Rb2(NH2)Cl (space group Pnma) by r2SCAN+rVV10 -> heat of formation -1.0 eV atom⁻¹
orthorhombic BaIn2Ge2As2 (space group Cmcm) by r2SCAN+rVV10 -> heat of formation -0.3 eV atom⁻¹
trigonal Ga3Si5 (space group P-3m1), no spin by r2SCAN -> heat of formation 0.1 eV atom⁻¹
triclinic Co2Mo2Te2O13 (space group P1) by r2SCAN+U+rVV10 -> heat of formation -1.3 eV atom⁻¹
hexagonal Cu2ScAlO4 (space group P6_3/mmc) by r2SCAN -> heat of formation -2.1 eV atom⁻¹
AgCrF7 (space group P21/m) by r2SCAN+U+rVV10 -> heat of formation -2.0 eV atom⁻¹
tetragonal CsCoO2 (space group I-42d) by HSE06 -> heat of formation -1.4 eV atom⁻¹
LiZnTiRuO6 (space group R3) by r2SCAN+U -> heat of formation -2.1 eV atom⁻¹
orthorhombic BaV2Sb2 (space group Pmm2) by r2SCAN -> heat of formation -0.6 eV atom⁻¹
FePd2Se2 (space group Ibam) by PBEsol -> heat of formation -0.3 eV atom⁻¹
orthorhombic Mn3TiN3 (space group Cmc2_1) by r2SCAN -> heat of formation -0.9 eV atom⁻¹
monoclinic MgPNS2 (space group P2_1/c) by r2SCAN+rVV10 -> heat of formation -0.9 eV atom⁻¹
NaMgScWO6 (space group R3) by r2SCAN -> heat of formation -2.8 eV atom⁻¹
monoclinic TbInSb2 (space group P2_1/m) by r2SCAN+rVV10 -> heat of formation -0.7 eV atom⁻¹
trigonal CaTiO (space group P-3m1) by r2SCAN -> heat of formation -1.8 eV atom⁻¹
triclinic SrC3 (space group P-1) by r2SCAN+rVV10 -> heat of formation -0.1 eV atom⁻¹